Calculated properties

RPBE//rev-vdW-DF2 run on reaction Ru(dmpd)2* → Ru(CH3C(CH)CHC(CH2)CH3)(dmpd)* + H* on Ru(0001) precovered with 10.1 H per nm², 1.59 nm² cell, dmpd: 2,4-dimethylpentadienyl (remark: the search may have missed a lower arrangement of the layer; any barrier to entering the layer is left out) finished: energy of the transition state relative to the gas-phase reactant = 1.71 eV
RPBE//rev-vdW-DF2 run on the reaction N2O* → N2* + O* on Mo(110) precovered with 10.7 CO per nm², 1.12 nm² cell (remark: the layer rearranges into a higher form than its reference, and a lower one may exist; any barrier to entering the layer is left out) finished: energy of the transition state relative to the gas-phase reactant = 0.59 eV
r2SCAN+rVV10//rev-vdW-DF2 run on the reaction Ir(EtCp)(chd)* → Ir(cyclo[C(CHCH3)CHCHCHCH])(chd)* + H* on Ir(111) precovered with 5.6 NH per nm², 1.61 nm² cell, chd: 1,3-cyclohexadiene (remark: the same calculation in rev-vdW-DF2 missed its lab check on clean surfaces' barriers; the barrier may be too high, as the path starts above the reactants' lowest state; counts from the reactant's rearranged layer; the top may be too high, as its layer is in a higher form than the reactant's; the search may have missed a lower arrangement of the layer) finished: energy of the transition state relative to the gas-phase reactant = 0.27 eV